compound; space group; method; result
IrAuSn4; P4/mmm; r²SCAN; "Ir 5d electron count per atom (filled states) 8.2; barycentre of the filled part of the Ir 5d band referenced to the Fermi energy -3.03 eV; Au 5d electron count per atom (filled states) 9.6; barycentre of the filled part of the Au 5d band referenced to the Fermi energy -5.67 eV; Sn 5s electron count per atom (filled states) 1.5; barycentre of the filled part of the Sn 5s band referenced to the Fermi energy -7.63 eV"
orthorhombic CoGaGe2; No. 63; r²SCAN; "Co 3d electron count per atom (filled states) 8.0; barycentre of the filled part of the Co 3d band referenced to the Fermi energy -2.26 eV; Ga 4s electron count per atom (filled states) 1.3; barycentre of the filled part of the Ga 4s band referenced to the Fermi energy -6.08 eV; Ga 4p electron count per atom (filled states) 1.8; barycentre of the filled part of the Ga 4p band referenced to the Fermi energy -5.21 eV"